DFT results

## V₅Al₈ [Fmm2]
r2SCAN results
magnetic moment: 0.0 μB per atom

## Gd₃Os [Pnma]
r2SCAN results
magnetic moment: 0.0 μB per atom

## SrLa4 [I4/mmm]
r2SCAN results
magnetic moment: 0.0 μB per atom

## K₃NaV₂Cl₉ [C2/m]
r²SCAN+U+rVV10 results
magnetic moment: 0.0 μB per atom

## MoNi₉Zn₂ [P4/mmm]
r2SCAN results
magnetic moment: 0.0 μB per atom

## Ca4InGa [C2/c]
r2SCAN results
magnetic moment: 0.1 μB per atom

## Ra₂AcUO₆ [Fm-3m]
r²SCAN+U results
magnetic moment: 0.0 μB per atom

## Na₂InVBr₆ [P1]
r²SCAN+U+rVV10 results
magnetic moment: 0.0 μB per atom